| compound | space group | system | method | remark | result | expt. |
|---|---|---|---|---|---|---|
| AuNiPdSn | No. 156 | - | WC | - | mean atomic volume 17.9 Å^3/atom | - |
| TlVO3 | R-3 | - | PET-OMat-S (machine-learned potential) | - | incompressibility 9 GPa | - |
| Mo | Im-3m | (001) surface, 11.0 Å film | SCAN | - | electron work function 3.86 eV | work function = 4.53 eV (bcc, single crystal, (001) face) |
| ZrTa<sub>2</sub>C<sub>3</sub> | No. 164 | (10-10) surface plane, 5.5 Å thick | vdW-DF-cx | - | electronic DOS in a window of about ±0.2 eV centered on the Fermi energy 0.531 states/eV per atom | - |
| Ga4Al2As3NP2 | C2 | - | DFT-PBE | - | density ρ 4.361 g/cc; avg. NN distance r<sub>NN</sub> 2.244 Å; lattice parameter a 5.463 Å; unit cell dimension b 16.18 Å; unit-cell edge length c 5.457 Å; lattice angle β of the conventional cell 90.05 deg | - |
| galena (PbS) | Fm-3m | (110) surface, 10.6 Å film | LAK | - | electron affinity 4.10 eV | PbS (Fm-3m): electron affinity = 4.6 eV (300 K) |
| rutile-type magnesium dihydride | - | (001) surface plane, 4.5 Å thick | r2SCAN+D4 | doubtful: it includes the strain energy of another functional's geometry | γ<sub>surf</sub> 0.94 J/m² | - |
| Li<sub>3</sub>InGa | - | (11-20)-cut slab, ~9 Å thick, outermost In replaced by Hg | DFT-PBE | - | electronic DOS in a window of about ±0.2 eV centered on the Fermi energy 0.375 states/eV per atom | - |
| Ru2Ir | - | (0001) film, about 13 Å thick ({111} on the underlying cubic axes), with Fe for the outermost Ru | DFT-PBEsol | - | electronic DOS in a window of about ±0.2 eV centered on the Fermi energy 1.231 states/eV per atom; spin polarization near the Fermi level -30.98 %; maximum spin magnetic moment on a single atom 2.694 μ_B | - |
| CsRbPdBr<sub>5</sub>Cl | No. 44 | - | DFT-r2SCAN | - | mean atomic volume 32.6 Å^3/atom | - |
| ZrWC | No. 156 | (11-20) surface plane, 6.3 Å thick | DFT-PBE | - | electron work function 3.25 eV | - |
| Ag<sub>5</sub>Pb<sub>2</sub>O<sub>6</sub> | No. 162 | Na dopant on an Ag site (Na<sub>Ag</sub>) (3-fold site), 1/10 substitution | DFT-r2SCAN | - | substitutional energy -2.30 eV | - |
| TeSO<sub>6</sub> | No. 148 | neutral vacancy on the S sublattice (V<sub>S</sub>), cell size N<sub>atoms</sub> = 32 | DFT (LDA) | - | net magnetic moment of the simulation cell (spin only) 5.999 μ_B; maximum spin magnetic moment on a single atom 0.493 μ_B | - |
| PtPdSi | No. 119 | neutral Pd-on-Pt antisite (Pd<sub>Pt</sub>), supercell size: 24 atoms, reference: pure elements | TPSS | doubtful: it includes the strain energy of another functional's geometry | ΔE<sub>f</sub> 0.19 eV | - |
| Zr<sub>6</sub>Co<sub>4</sub>GeSi<sub>5</sub> | No. 8 | vanadium dopant on a Zr site (site 5 of 6), 8.33% V doping | DFT-PBEsol | - | electronic DOS in a window of about ±0.4 eV centered on the Fermi energy 0.745 states/eV per atom | - |
| ordered Ta<sub>0.5</sub>Nb<sub>0.5</sub>Sb | No. 44 | (010) surface plane, 11.1 Å thick | DFT-r2SCAN | doubtful: it includes the strain energy of another functional's geometry | γ<sub>surf</sub> 1.77 J/m² | - |